Simulation summary

Q: What does DFT (PBEsol) give for a neutral N interstitial in Ba6RhSb2 (P31m) (27-atom cell, from the pure elements)?
A: The formation enthalpy is -1.41 eV.

Q: What does r2SCAN+SOC give for a neutral Ir-on-Si antisite (next to 8 Ru) in Ru7IrSi8 (Fmmm) (32-atom cell, from the pure elements) (remark: doubtful: it includes the strain energy of another functional's geometry)?
A: The formation enthalpy is 2.63 eV.

Q: What does r2SCAN meta-GGA give for neutral V(Sr) in rhombohedral O6RuScSr2 (R-3, No. 148) (30-atom supercell, referenced to the pure elements) (remark: not the ground state; doubtful)?
A: The formation enthalpy is 8.48 eV.

Q: What does r2SCAN meta-GGA give for a neutral Ba vacancy in Ba2SnBi2 (P4/mbm) (30-atom cell, from the pure elements) (remark: doubtful)?
A: The formation enthalpy is 2.72 eV.

Task: estimate the r2SCAN meta-GGA result for neutral V(In) (site 4 of 7) in monoclinic As5In7Sb2 (Cm, No. 8) (42-atom supercell, referenced to the pure elements) (remark: doubtful).
Answer: formation enthalpy 2.38 eV

Task: estimate the PET-MAD-S 1.6 (machine-learned potential) result for neutral Ti(Nb) in rhombohedral CNbTi (R-3m, No. 166) (24-atom supercell, referenced to the pure elements).
Answer: formation enthalpy -0.27 eV

Task: estimate the r2SCAN+SOC result for a neutral Mg vacancy (site 2 of 3) in Sr2Mg4Sn3Bi (P-4m2) (30-atom cell, from the pure elements) (remark: doubtful: it includes the strain energy of another functional's geometry).
Answer: formation enthalpy 1.68 eV

Task: estimate the HSE06 hybrid DFT result for a neutral P vacancy in Li5PS (P4/mmm) (56-atom cell, from the pure elements) (remark: doubtful: it includes the strain energy of another functional's geometry).
Answer: formation enthalpy 4.76 eV

Q: What does OFR2 give for neutral H(i) in tetragonal CaPd6Ta (P4/mmm, No. 123) (32-atom supercell, referenced to the pure elements) (remark: doubtful: it includes the strain energy of another functional's geometry)?
A: The formation enthalpy is -0.25 eV.

Q: What does HSE06 hybrid DFT give for a neutral Ga vacancy (12-fold site) in Zr3IrGa5 (P31m) (27-atom cell, from the pure elements) (remark: doubtful: it includes the strain energy of another functional's geometry)?
A: The formation enthalpy is 2.01 eV.

Q: What does optB88-vdW give for neutral Cr(P) in trigonal CrLaO8P2 (P-3, No. 147) (36-atom supercell, referenced to the pure elements) (remark: doubtful: it includes the strain energy of another functional's geometry)?
A: The formation enthalpy is 1.33 eV.

Q: What does SevenNet-l3i5 (machine-learned potential) give for a neutral As vacancy in Ba2Au2SnAs (P-6m2) (24-atom cell, from the pure elements)?
A: The formation enthalpy is 1.44 eV.

Task: estimate the HSE06 hybrid DFT result for neutral V(K) in rhombohedral KScSeTe (R3m, No. 160) (28-atom supercell, referenced to the pure elements) (remark: doubtful: it includes the strain energy of another functional's geometry).
Answer: formation enthalpy 2.56 eV

Q: What does DFT (PBEsol) give for neutral V(O) (site 1 of 3) in monoclinic As2BaMnO8 (C2/m, No. 12) (36-atom supercell, referenced to the pure elements) (remark: not the ground state)?
A: The formation enthalpy is 2.01 eV.

Q: What does r2SCAN+SOC give for a neutral Ga interstitial in La3GaO (P4/mmm) (25-atom cell, from the pure elements) (remark: doubtful: it includes the strain energy of another functional's geometry)?
A: The formation enthalpy is 0.44 eV.

Task: estimate the MACE-MPA-0+D3(BJ) (machine-learned potential) result for neutral As(Sb) in tetragonal As2In4PSb (P-42m, No. 111) (32-atom supercell, referenced to the pure elements).
Answer: formation enthalpy -0.42 eV

Task: estimate the HSE06 hybrid DFT result for neutral Al(Mg) in tetragonal Al5MgPt (P4/mmm, No. 123) (28-atom supercell, referenced to the pure elements) (remark: doubtful: it includes the strain energy of another functional's geometry).
Answer: formation enthalpy 0.38 eV

Q: What does MS0 give for neutral V(O) (site 2 of 4) in monoclinic Mg5O8Zn3 (P2/m, No. 10) (32-atom supercell, referenced to the pure elements) (remark: doubtful: it includes the strain energy of another functional's geometry)?
A: The formation enthalpy is 5.44 eV.

Q: What does OFR2 give for a neutral Mg-on-Ta antisite in Mg3TaIr4 (P4/mmm) (32-atom cell, from the pure elements) (remark: doubtful: it includes the strain energy of another functional's geometry)?
A: The formation enthalpy is 1.95 eV.

Task: estimate the DFT-LDA result for neutral V(Y) in orthorhombic In2N4ScY (Cmmm, No. 65) (32-atom supercell, referenced to the pure elements) (remark: doubtful: it includes the strain energy of another functional's geometry).
Answer: formation enthalpy 8.98 eV

Task: estimate the PET-MAD-S 1.6 (machine-learned potential) result for neutral Sb(i) in orthorhombic AlIr2SbTa2 (Fdd2, No. 43) (24-atom supercell, referenced to the pure elements).
Answer: formation enthalpy 2.96 eV

Task: estimate the DFT (PBEsol) result for neutral P(Al) (3-fold site) in rhombohedral Al2B2P3Sb (R3m, No. 160) (32-atom supercell, referenced to the pure elements).
Answer: formation enthalpy 2.09 eV

Q: What does rVV10 give for neutral V(Zn) (site 4 of 5) in monoclinic CdS5SeZn5 (Cm, No. 8) (36-atom supercell, referenced to the pure elements) (remark: doubtful: it includes the strain energy of another functional's geometry)?
A: The formation enthalpy is 3.78 eV.

Q: What does PET-OMat-S (machine-learned potential) give for a neutral Ru-on-Pt antisite (next to 8 Pt and 4 Ru) in Ru4Pt3 (I4/mmm) (35-atom cell, Ru-rich)?
A: The formation enthalpy is 0.35 eV.

Q: What does r2SCAN meta-GGA give for neutral V(Sn) (8-fold site) in triclinic Au3Sn2Sr (P-1, No. 2) (24-atom supercell, referenced to the pure elements)?
A: The formation enthalpy is 1.11 eV.

Q: What does HSE06 hybrid DFT give for neutral V(C) in tetragonal Ba4C2CuNaO10 (I-42m, No. 121) (36-atom supercell, referenced to the pure elements)?
A: The formation enthalpy is 7.02 eV.

Q: What does r2SCAN meta-GGA give for neutral V(Ti) (site 3 of 3) in hexagonal AlC4RuTi6 (P-6m2, No. 187) (48-atom supercell, referenced to the pure elements)?
A: The formation enthalpy is 7.75 eV.

Q: What does rev-vdW-DF2 give for neutral V(Ta) (next to 2 Mo, 6 Ta and 6 W) in monoclinic Mo2Ta5W5 (C2/m, No. 12) (36-atom supercell, referenced to the pure elements) (remark: doubtful: it includes the strain energy of another functional's geometry)?
A: The formation enthalpy is 4.40 eV.

Q: What does HSE06 hybrid DFT give for neutral V(N) (next to 4 Nb and 2 Ti) in tetragonal CN2NbTi2 (I4mm, No. 107) (54-atom supercell, referenced to the pure elements) (remark: doubtful: it includes the strain energy of another functional's geometry)?
A: The formation enthalpy is 2.09 eV.

Task: estimate the rSCAN result for neutral Sn(i) in monoclinic Ge5Se3SnTe3 (Cm, No. 8) (36-atom supercell, referenced to the pure elements) (remark: doubtful: it includes the strain energy of another functional's geometry).
Answer: formation enthalpy 1.89 eV

Q: What does r2SCAN meta-GGA give for a neutral N vacancy (site 2 of 4) in Ti5NbC2N4 (P3m1) (48-atom cell, from the pure elements)?
A: The formation enthalpy is 2.13 eV.

Q: What does DFT (PBEsol) give for neutral As(Ga) (next to 2 N) in monoclinic As4B5Ga3N4 (Cm, No. 8) (32-atom supercell, referenced to the pure elements) (remark: doubtful)?
A: The formation enthalpy is 1.74 eV.